Computed values

| compound | system | functional | remark | reaction energy of the ligand's uptake [eV] |
|---|---|---|---|---|
| ZnF2(110) with a single ZnF2 unit added | reaction Zn* + PMe3(g) → Zn(PMe3)* at the added Zn atom (originally bonded to 5 F), cell area 1.65 nm² | r2SCAN+rVV10 | not checked against measurements; a state may be metastable | -2.00 |